Computed values

Formula & Symmetry & Case & experiment & Theory & Remark & Result \\
\hline
B2 FeSi & - & - & FeSi (P213): formation enthalpy = -76.9 kJ/mol, or -0.399 eV/atom (298 K) & DFT-PBEsol & - & formation energy per atom -0.6 eV per atom \\
ordered Sn₀.₇₅Si₀.₂₅O₂ & P2 & - & - & DFT-PBEsol & - & average volume per atom 11 Å3/atom \\
wurtzite InAs & P63mc & - & - & DFT (LDA) & doubtful: it includes the strain energy of another functional's geometry & total-energy difference E − E_P4/mmm -321.9 meV per atom \\
Cu3Al & Pmmn & -2% biaxial strain in the (001) plane & - & DFT-PBEsol & - & average volume per atom 12 Å3/atom \\